Computed values

r2SCAN with semicore states gives a Zn atom (bonded to 4 O at 1.89 to 2.07 Å) in a-In-Zn-O (cation ratio In:Zn = 1:2) (defect-free, quenched sample 6) (remark: such values missed their lab check; a learned potential made the glass) a ⁶⁷Zn NMR quadrupolar coupling parameter C_Q of 27.1 MHz.
LAK on r2SCAN geometries predicts that a Zn atom (bonded to 5 O at 1.98 to 2.30 Å) in a-Ga-Zn-O (cation ratio Ga:Zn = 1:5) (defect-free, quenched sample 3) (remark: such values missed their lab check; a learned potential made the glass; the sign means little, as η is near 1) has a ⁶⁷Zn NMR quadrupolar coupling parameter C_Q of -12.8 MHz.
HSE06 on r2SCAN geometries gives a Zn atom (with a share of the trapped electrons; neighbours O at 1.95, 1.95 and 2.03 Å; nearest metal Zn at 2.69 Å; 2.57 Å from the defect) at interstitial H (charge -1; as a hydroxyl; nearest metals Zn at 2.4 Å, Zn at 2.6 Å, Zn at 2.7 Å, Zn at 2.9 Å and Zn at 3.0 Å) in a-In-Zn-O (cation ratio In:Zn = 1:5) (remark: such values missed their lab check; a learned potential made the glass; it may ionize in a larger cell; metals trap two of the electrons, and in HSE06 such forms are almost never as stable as charge +1) a ⁶⁷Zn NMR quadrupolar coupling parameter C_Q of 22.9 MHz and a quadrupolar asymmetry of 0.83.
r2SCAN with semicore states predicts that a Zn atom (bonded to 5 O at 1.95 to 2.36 Å) in amorphous indium gallium zinc oxide with an atomic ratio of In:Ga:Zn = 1:3:6 (defect-free, quenched sample 5) (remark: such values missed their lab check; a learned potential made the glass) has a ⁶⁷Zn NMR quadrupolar coupling parameter C_Q of -31.4 MHz.
r2SCAN meta-GGA gives a Zn atom (bonded to 4 O; to 5 O without the defect; 2.21 Å from the defect) at an O vacancy (charge 0; the missing O was bonded to 1 Ga and 3 Zn; nearest metals Ga at 1.4 Å, Zn at 1.6 Å, Zn at 2.2 Å, Zn at 2.3 Å and Zn at 3.2 Å) in a-Ga-Zn-O (cation ratio Ga:Zn = 1:2) (remark: such values missed their lab check; a learned potential made the glass) a ⁶⁷Zn NMR quadrupolar coupling parameter C_Q of -28.6 MHz and a quadrupolar asymmetry of 0.49.
HSE06 on r2SCAN geometries gives a Zn atom (bonded to 4 O; 3.64 Å from the defect) at an O vacancy holding one H (charge -1; as H on metal; the missing O was bonded to 3 In; nearest metals In at 1.8 Å, In at 2.0 Å, In at 3.0 Å, In at 3.5 Å and Zn at 3.5 Å) in a-In-Zn-O (cation ratio In:Zn = 2:1) (remark: such values missed their lab check; a learned potential made the glass; it may ionize in a larger cell; metals trap two of the electrons, and in HSE06 such forms are almost never as stable as charge +1; includes a lasting rearrangement of the glass) a ⁶⁷Zn NMR quadrupolar coupling parameter C_Q of 21.0 MHz.
LAK on r2SCAN geometries gives a Zn atom (bonded to 4 O; 3.12 Å from the defect) at an O vacancy holding one H (charge -1; as H on metal; the missing O was bonded to 2 In, 1 Ga and 1 Zn; nearest metals In at 2.0 Å, In at 2.2 Å, Zn at 2.5 Å, Ga at 3.0 Å and Zn at 3.1 Å) in amorphous indium gallium zinc oxide with an atomic ratio of In:Ga:Zn = 2:1:3 (remark: such values missed their lab check; a learned potential made the glass; metals trap two of the electrons, and in HSE06 such forms are almost never as stable as charge +1) a ⁶⁷Zn NMR quadrupolar coupling parameter C_Q of 30.4 MHz.
HSE06 on r2SCAN geometries predicts that a Zn atom (bonded to 4 O; 3.37 Å from the defect) at interstitial H (charge -1; as H on metal; nearest metals Zn at 1.6 Å, Zn at 2.4 Å, Zn at 2.4 Å, Zn at 2.7 Å and Zn at 3.2 Å) in amorphous In-Zn oxide (In:Zn = 1:3) (remark: such values missed their lab check; a learned potential made the glass; usually not the lowest form at this charge; includes a lasting rearrangement of the glass) has a ⁶⁷Zn NMR quadrupolar coupling parameter C_Q of -12.6 MHz.